Simulation summary

HCHO on the (111) surface of rhodium precovered with 9.9 CO species per nm² (surface cell area 1.01 nm²) was studied in RPBE//rev-vdW-DF2 (remark: the same calculation in rev-vdW-DF2 missed its lab check on clean surfaces), where its adsorption energy (negative if bound) equals 0.26 eV and its change in adsorption energy from the clean surface (positive if weaker) equals 0.60 eV.